MoO2Cl2 adsorbed on a full inhibitor layer of pinacolborane (bound by HBpin + H* → BC6H12O2* + H2; 2.8 per nm²) on amorphous SiO2 with 4.1 OH per nm² (1.45 nm² cell, gas at 10 Pa) was studied in transition-state theory on r2SCAN+rVV10 (remark: not checked against measurements; one patch of a glass that a learned potential made; the reference layer relaxed to a lower form; the slab has a lower form; with estimated vibrations), where its log10 of the fractional coverage of physisorbed or chemisorbed intact molecules in equilibrium with the gas at 400 °C, not counting reactions equals -9.9. Within transition-state theory on rev-vdW-DF2//r2SCAN+rVV10, H2 adsorbed on a full inhibitor layer of benzenethiol (bound by PhSH + NH2* → C6H5S* + NH3; 3.4 per nm²) on a-Si<sub>3</sub>N<sub>4</sub> with 4.3 NH<sub>2</sub>/nm² and 4.3 NH/nm² (1.16 nm² supercell, gas pressure 10 Pa) (remark: r2SCAN+rVV10 missed its lab check on layers' densities and losses; one patch of a glass that a learned potential made; the slab has a lower form) is found to have a log10 of the fractional coverage of physisorbed or chemisorbed intact molecules in equilibrium with the gas at 250 °C, not counting reactions of -7.7. (dimethylamino)trimethylsilane adsorbed on Ru(0001), with a full layer of H in fcc hollows (1.01 nm² cell, gas at 10 Pa) was studied in transition-state theory on r2SCAN+rVV10 (remark: not checked against measurements; another reaction may be faster), where its log10 of the fractional coverage of physisorbed or chemisorbed intact molecules in equilibrium with the gas at 250 °C, not counting reactions equals -6.7. Within transition-state theory on HSE06-D3(BJ)//r2SCAN+rVV10, MoO2Br2 adsorbed on a full inhibitor layer of aniline (bound by aniline + OH* → C6H6N* + H2O; 4.5 per nm²) on amorphous Al<sub>2</sub>O<sub>3</sub> with 7.2 OH/nm² (1.11 nm² supercell, gas pressure 10 Pa) (remark: not checked against measurements; one patch of a glass that a learned potential made; the slab has a lower form; with estimated vibrations) is found to have a log10 of the fractional coverage of physisorbed or chemisorbed intact molecules in equilibrium with the gas at 400 °C, not counting reactions of -10.9. Within transition-state theory on optB88-vdW//r2SCAN+rVV10, (2,4-dimethylpentadienyl)(ethylcyclopentadienyl)ruthenium adsorbed on amorphous TiO<sub>2</sub> with 4.1 OH/nm² (1.46 nm² supercell, gas pressure 10 Pa) (remark: not checked against measurements; one patch of a glass that a learned potential made) is found to have a log10 of the fractional coverage of physisorbed or chemisorbed intact molecules in equilibrium with the gas at 250 °C, not counting reactions of 0.0. Tricarbonyl(trimethylenemethane)ruthenium adsorbed on a full inhibitor layer of acetic acid (bound by AcOH + OH* → C2H3O2* + H2O; 3.9 per nm²) on amorphous Ta2O5 with 4.7 OH per nm² (1.27 nm² cell, gas at 10 Pa) was studied in transition-state theory on HSE06-D3(BJ)//r2SCAN+rVV10 (remark: not checked against measurements; one patch of a glass that a learned potential made; the slab has a lower form; with estimated vibrations), where its log10 of the fractional coverage of physisorbed or chemisorbed intact molecules in equilibrium with the gas at 250 °C, not counting reactions equals -5.9. Tetrakis(dimethylamido)hafnium adsorbed on a full inhibitor layer of trimethoxy(phenyl)silane (bound by SiPh(OMe)3 + H* → SiC8H11O2* + CH4O; 2.5 per nm²) on amorphous HfO<sub>2</sub> with 6.7 OH/nm² (1.19 nm² supercell, gas pressure 10 Pa) was studied in transition-state theory on ωB97M-V//r2SCAN+rVV10 (remark: not checked against measurements; one patch of a glass that a learned potential made; with estimated vibrations), where its log10 of the fractional coverage of physisorbed or chemisorbed intact molecules in equilibrium with the gas at 250 °C, not counting reactions equals -6.6. Within transition-state theory on rev-vdW-DF2//r2SCAN+rVV10, H2 adsorbed on TiN(111), with a full layer of O in the places of the next N, and H on one O in three, carrying the product of O-H* + RuCp2 → O-Ru(C5H5)* + CpH (0.93 nm² supercell, gas pressure 10 Pa) (remark: not checked against measurements) is found to have a log10 of the fractional coverage of physisorbed or chemisorbed intact molecules in equilibrium with the gas at 250 °C, not counting reactions of -7.8.